DFT results

Ag2GeS3(100) (space group Imm2, orthorhombic) (7.6 Å film) was studied in WC, where its electron affinity equals 4.3 eV. Within DFT-LDA, Al2NP(110) (space group Pmc21, orthorhombic) (9.0 Å film) is found to have an electron affinity of 3.8 eV. A 2D sheet of MgI2 (space group P3m1, trigonal) (1 layer) was studied in optB86b-vdW, where its electron affinity equals 2.8 eV. ordered Sc0.2In0.8N(010) (space group Cm, monoclinic) (7.0 Å film) was studied in HSE06 hybrid DFT, where its electron affinity equals 3.7 eV. A film, in (11-20) orientation, of ordered Hg0.5Zn0.5S (about 8 Å thick (on the ordered crystal's own axes)) was studied in r2SCAN meta-GGA, where its electron affinity equals 4.3 eV. InSb3Se6(010) (space group P21/m, monoclinic) (8.2 Å film) was studied in HSE06 hybrid DFT, where its electron affinity equals 3.9 eV. Within HSE06 hybrid DFT, HgP2(100) (space group Pna21, orthorhombic) (9.8 Å film) is found to have an electron affinity of 3.3 eV. Within DFT-LDA, a 2D sheet of Hf2PtSe3Te3 (space group Cm, monoclinic) (1 layer) (remark: doubtful: the cells may differ in a second way, such as a distortion that only some of them made, so their differences needn't come from the stated change) is found to have an electron affinity of 4.7 eV. Within TASK, a 2D sheet of InPbClI2 is found to have an electron affinity of 2.3 eV. Mg2Cd2STe3(010) (space group Cm, monoclinic) (6.7 Å film) was studied in HSE06 hybrid DFT, where its electron affinity equals 3.3 eV. Within r2SCAN meta-GGA, CsCdTlCl6(11-20) (space group P312, trigonal) (10.2 Å film) is found to have an electron affinity of 5.2 eV. CoVO4(110) (space group Cmcm, orthorhombic) (13.5 Å film) was studied in DFT (PBEsol) (remark: doubtful), where its electron affinity equals 4.4 eV. Within HSE06 hybrid DFT, the (110) surface of K2NaCrH6 (space group Fm-3m) (8.5 Å film) is found to have an electron affinity of 2.1 eV. CdO(0001) (space group P63/mmc, hexagonal) (7.1 Å film) was studied in r2SCAN+rVV10, where its electron affinity equals 4.7 eV. In5NP4(11-20) (space group R3m, rhombohedral) (8.1 Å film) was studied in HSE06 hybrid DFT, where its electron affinity equals 4.2 eV. Rb2SbF5(001) (space group Cmcm, orthorhombic) (16.9 Å film) was studied in r2SCAN meta-GGA, where its electron affinity equals 1.4 eV. SrMgZn2F8(010) (space group Cmmm, orthorhombic) (7.0 Å film) was studied in HSE06 hybrid DFT, where its electron affinity equals 2.6 eV. The (100) surface of In4GaAsSb4 (space group I-4m2) (4.5 Å film) was studied in vdW-DF-cx, where its electron affinity equals 3.8 eV. CsCdInP2(100) (space group C2/m, monoclinic) (6.8 Å film) was studied in HSE06 hybrid DFT, where its electron affinity equals 2.3 eV. Within HSE12, ordered CdS0.8Te0.2(100) (space group I-4m2, tetragonal) (4.2 Å film) is found to have an electron affinity of 3.3 eV. Within HSE06 hybrid DFT, the (11-20) surface of BaRhBiO6 (space group P312) (8.1 Å film) is found to have an electron affinity of 5.7 eV. The (100) surface of Sr2ZnPAs (space group Cmc21) (8.4 Å film) was studied in r2SCAN meta-GGA, where its electron affinity equals 2.3 eV. Within rVV10, a 2D sheet of YTeBr (space group Pmmn, orthorhombic) (1 layer) is found to have an electron affinity of 4.2 eV. CsO3Cl(11-20) (space group R3m, rhombohedral) (6.3 Å film) was studied in HSE06@PBE, where its electron affinity equals 0.8 eV.